Simulation summary

With optB86b-vdW, we obtain for an atomically thin sheet of SnBiInTe4 (R3m, rhombohedral) (2 layers) (remark: doubtful) a VBM depth below vacuum of 4.76 eV.